DFT results

Electrons in BaCeO3 in Imma was studied in HSE06 with spin–orbit coupling (remark: The electrons are so heavy that they may hop rather than move in bands, which the calculation assumes), where its thermoelectric power (TEP) at 600 K with doping of 1e+18 per cubic centimetre equals -849 μV K⁻¹, its thermoelectric power (TEP) at 600 K with doping of 1e+19 per cubic centimetre equals -651 μV K⁻¹, its thermoelectric power (TEP) at 600 K with doping of 1e+20 per cubic centimetre equals -452 μV K⁻¹ and its thermoelectric power (TEP) at 600 K with doping of 1e+21 per cubic centimetre equals -255 μV K⁻¹.

Within r2SCAN with spin–orbit coupling, CrCoZn2 in P4mm is found to have an orbital moment μ_L of Cr for spins parallel to the c axis of -0.008 μ_B and a Cr orbital moment for magnetization along [1 −1 0] of -0.010 μ_B.